Q: What does LDA give for S3 Se3 V1 W2 (Cm) (biaxially strained by -3% in the (100) plane)?
A: The density of states within about 0.2 eV of the Fermi level is 0.397 states/eV per atom.

Task: estimate the vdW-DF result for Ca1 Ir1 Rh3 Sr1 (R3m) (biaxially strained by +3% in the (11-20) plane).
Answer: density of states within about 0.2 eV of the Fermi level 1.106 states/eV per atom

Task: estimate the vdW-DF2 result for Pt1 Te4 V1 (P2/m).
Answer: density of states within about 0.2 eV of the Fermi level 0.672 states/eV per atom, spin polarisation near the Fermi level 46.26 % and largest spin moment on one atom 1.646 μB

Task: estimate the HSE result for La3 Mg3 Ni1 Pd2 (P-62m).
Answer: density of states within about 0.2 eV of the Fermi level 0.614 states/eV per atom

Task: estimate the r²SCAN result for C2 Ge1 Ni4 Sc2 Si1 (Amm2) (remark: doubtful: the average over energy may be far from the value at the Fermi level itself, and can even change the other way).
Answer: density of states within about 0.2 eV of the Fermi level 0.694 states/eV per atom

Task: estimate the mTASK result for Ti4NiGaN2 (P-6m2) (-1.5% uniaxial strain along [1-100], other dimensions held).
Answer: density of states within about 0.2 eV of the Fermi level 0.579 states/eV per atom

Task: estimate the r²SCAN result for Fe2 Mn2 Ni3 (Imm2).
Answer: density of states within about 0.2 eV of the Fermi level 0.670 states/eV per atom, spin polarisation near the Fermi level -54.74 % and largest spin moment on one atom 3.606 μB

Task: estimate the LDA result for Mo1 Nb2 Si2 (P4/mbm).
Answer: density of states within about 0.2 eV of the Fermi level 0.625 states/eV per atom

Q: What does SCAN give for Cd1 Sn1 Te2 (P4/mmm) (in the unit cell of PbSnTe2)?
A: The density of states within about 0.2 eV of the Fermi level is 0.235 states/eV per atom and the mean Fermi velocity is 5.740 10⁵ m/s.

Task: estimate the GGA-PBEsol result for Al3 Co4 Cr1 (P4/mmm).
Answer: density of states within about 0.2 eV of the Fermi level 0.613 states/eV per atom, spin polarisation near the Fermi level 73.00 % and largest spin moment on one atom 1.435 μB

Q: What does r²SCAN give for rock-salt HgO (Fm-3m) (under 16 GPa pressure)?
A: The density of states within about 0.2 eV of the Fermi level is 0.333 states/eV per atom and the mean Fermi velocity is 3.277 10⁵ m/s.

Q: What does LDA give for Bi1 Ni1 Pd6 (P4/mmm)?
A: The density of states within about 0.2 eV of the Fermi level is 1.439 states/eV per atom, the spin polarisation near the Fermi level is -34.17 %, the shear modulus (Hill average) is 43.20 GPa, the Young's modulus (Hill average) is 120.5 GPa, the elastic constant C11 is 231.8 GPa and the elastic constant C12 is 170.7 GPa.

Task: estimate the rVV10 result for Ge1 Mn1 Se4 (C2/m).
Answer: density of states within about 0.2 eV of the Fermi level 0.419 states/eV per atom, spin polarisation near the Fermi level -9.20 %, shear modulus (Hill average) 17.61 GPa, Young's modulus (Hill average) 46.46 GPa, largest spin moment on one atom 2.758 μB and Poisson's ratio (Hill average) 0.319

Task: estimate the HSE12s result for Cd5 Sc4 Zr1 (P4/mmm).
Answer: density of states within about 0.2 eV of the Fermi level 0.616 states/eV per atom

Q: What does r²SCAN give for NiAg2CuAl4 (P3m1)?
A: The density of states within about 0.2 eV of the Fermi level is 0.193 states/eV per atom.

Task: estimate the HSEsol+SOC result for rock-salt GaAs (Fm-3m) (in the unit cell of GaP).
Answer: density of states within about 0.2 eV of the Fermi level 0.390 states/eV per atom and mean Fermi velocity 10.78 10⁵ m/s